Calculated properties

Formula; Symmetry; System; experimental value; Method; Surface energy [J/m²]
sodium chloride (NaCl); -; (210)-oriented surface, outermost layer NaCl, subsurface NaCl; NaCl (Fm-3m): surface energy = 0.3 J/m² (experimental); r2SCAN meta-GGA; 0.32
Cs2CuF6; I4/mmm; (100) surface, ending in 2 F over Cs2CuF2; -; r2SCAN meta-GGA; 0.20